First-principles data

r2SCAN+rVV10 with HSE06 band edges gives Co₂MnAl(110)/AlInAs₂(100) [zincblende (110)] (remark: this method failed a lab check: a barrier's change between two metals on one substrate) an electron barrier of 0.44 eV and a hole barrier of 0.96 eV.

r2SCAN+rVV10 with HSE06 band edges gives NiSi(001)/cubic C(100) (remark: this method failed a lab check: a barrier's change between two metals on one substrate) an electron barrier of 4.46 eV and a hole barrier of 0.84 eV.

r2SCAN+rVV10 with HSE06 band edges gives R-3m PtCoO2(0001) on C2/c Ta2O5(100) (remark: this method failed a lab check: a barrier's change between two metals on one substrate) an electron barrier of 2.03 eV and a hole barrier of 2.66 eV.

r2SCAN with HSE06 band edges gives Li/CdSe(0001) (remark: this method failed a lab check: a barrier's change between two contacts on one III–V crystal; this method failed a lab check: a barrier's change between two nitrides or other such compounds on Si or Ge) an electron barrier of -1.22 eV and a hole barrier of 2.64 eV.

r²SCAN gives the interface of CoSi2(001) on Si(001), sevenfold (remark: an idealized interface; this method failed its lab check) an electron barrier of 0.49 eV and a hole barrier of 0.28 eV.

r2SCAN with HSE06 band edges gives TiSi/H-terminated diamond(100) (remark: this method failed its lab check) an electron barrier of 4.84 eV and a hole barrier of 0.45 eV.

r2SCAN with HSE06 band edges gives Ti₅Si₃/AlSb(110) (remark: this method failed a lab check: a barrier's change between two contacts on one III–V crystal; this method failed a lab check: a barrier's change between two nitrides or other such compounds on Si or Ge) an electron barrier of 0.87 eV and a hole barrier of 0.71 eV.

r2SCAN with HSE06 band edges gives Ru₂Si/AlSb(110) (remark: this method failed a lab check: a barrier's change between two contacts on one III–V crystal; this method failed a lab check: a barrier's change between two nitrides or other such compounds on Si or Ge) an electron barrier of 0.96 eV and a hole barrier of 0.62 eV.

r2SCAN with HSE06 band edges gives PdPb2 on H-terminated diamond(001) (remark: this method failed its lab check) an electron barrier of 4.87 eV and a hole barrier of 0.43 eV.

r2SCAN with hybrid band edges gives an a-Al₀.₈B₀.₂O₁.₅/GaN stack (remark: a learned potential made the glass; this method failed a lab check: barrier for electrons) an electron barrier of 3.154 eV.

r2SCAN with HSE06 band edges predicts that MoIr3 on β-Ga2O3(100) (remark: this method failed its lab check) has an electron barrier of 1.04 eV and a hole barrier of 3.15 eV.

r2SCAN+rVV10 with HSE06 band edges predicts that Nb₂Se₃(101̄)/hexagonal CdS(101̄0) (remark: this method failed a lab check: a barrier's change between two metals on one substrate) has an electron barrier of 0.76 eV and a hole barrier of 1.43 eV.

r2SCAN with HSE06 band edges gives ScRu/InAlAs₂(001) (remark: this method failed its lab check) an electron barrier of 0.38 eV and a hole barrier of 0.98 eV.

r2SCAN with HSE06 band edges predicts that ZrB₂/Ge(110) (remark: this method failed its lab check) has an electron barrier of 0.40 eV and a hole barrier of 0.25 eV.

r2SCAN with HSE06 band edges predicts that WSi₂/Si(110) (remark: this method failed its lab check) has an electron barrier of 0.57 eV and a hole barrier of 0.55 eV. When WSi2 on Si is measured, the Schottky barrier for electrons is 0.67 eV (n-type) and the Schottky barrier for holes is 0.43 eV (p-type Si).

r2SCAN with HSE06 band edges predicts that Ti₂Cu₃/Ge(100) (remark: this method failed its lab check) has an electron barrier of 0.46 eV and a hole barrier of 0.19 eV.

r2SCAN+rVV10 with HSE06 band edges gives Fe(110) on B-type pentoxide-structured Nb₂O₅(100) an electron barrier of 0.69 eV.

r2SCAN with HSE06 band edges predicts that WN on 3C-SiC(110) (remark: this method failed its lab check) has an electron barrier of 0.24 eV and a hole barrier of 1.98 eV. In the lab, WN on SiC (4H) shows a Schottky barrier for electrons of 0.91 eV (n-type, before anneal).

r2SCAN with HSE06 band edges predicts that Ni₂In₃/CdTe(001) (remark: this method failed its lab check) has an electron barrier of 0.13 eV and a hole barrier of 1.12 eV.

r2SCAN with HSE06 band edges gives PdSn/Si(100) (remark: this method failed its lab check) an electron barrier of 0.58 eV and a hole barrier of 0.54 eV.

r2SCAN+rVV10 with HSE06 band edges predicts that TiSi(001)/CaMg₂As₂(0001) (remark: this method failed a lab check: a barrier's change between two metals on one substrate) has an electron barrier of 1.06 eV and a hole barrier of 0.79 eV.

r2SCAN with HSE06 band edges predicts that VPd₃/GaN(101̄0) (remark: this method failed its lab check) has an electron barrier of 0.91 eV and a hole barrier of 2.24 eV.

r2SCAN with HSE06 band edges predicts that ScIn₃/GaP(100) (remark: this method failed its lab check) has an electron barrier of 0.85 eV and a hole barrier of 1.38 eV.

r2SCAN+rVV10 with HSE06 band edges gives V₂AlC(0001)/Cu₂CdGeSe₄(103) (remark: this method failed a lab check: a barrier's change between two metals on one substrate) an electron barrier of 0.32 eV and a hole barrier of 0.51 eV.

r2SCAN with HSE06 band edges predicts that W on CdS(0001) (remark: this method failed a lab check: a barrier's change between two contacts on one III–V crystal; this method failed a lab check: a barrier's change between two nitrides or other such compounds on Si or Ge) has an electron barrier of -0.17 eV and a hole barrier of 2.34 eV.

r2SCAN+rVV10 with HSE06 band edges predicts that TiGe₂(111)/PbZrO₃(100) (remark: this method failed a lab check: a barrier's change between two metals on one substrate) has an electron barrier of 2.01 eV and a hole barrier of 1.52 eV.

r2SCAN+rVV10 with HSE06 band edges predicts that Y(0001) on LiTaO3(10−10) (lithium niobate structure) has an electron barrier of 0.54 eV.

r2SCAN+rVV10 with HSE06 band edges gives BaAg₂(011)/ferroelectric orthorhombic HfO₂(210) (remark: this method failed a lab check: a barrier's change between two metals on one substrate) an electron barrier of 1.54 eV and a hole barrier of 4.50 eV.

HSE06 gives Si(001)/Ti₅Si₃(101̄1) heterointerface with Sn atoms occupying Si sites (at a coverage of 1.69 × 10¹⁴ atoms cm⁻²) (remark: another sort of site lies lower; an idealized interface; the same calculation in r2SCAN failed its lab check) an electron barrier of 0.16 eV and a hole barrier of 0.99 eV.

r2SCAN with HSE06 band edges predicts that MgIn on Si(111) (remark: this method failed its lab check) has an electron barrier of 0.64 eV and a hole barrier of 0.48 eV.

r2SCAN with HSE06 band edges predicts that HfSi/O-terminated diamond(111) (remark: this method failed its lab check) has an electron barrier of 3.61 eV and a hole barrier of 1.69 eV.

r2SCAN+rVV10 with HSE06 band edges gives Fm-3m Rh(111) on P63/mmc BaNiO3(10-10) (remark: this method failed a lab check: a barrier's change between two metals on one substrate) an electron barrier of 0.46 eV and a hole barrier of 2.74 eV.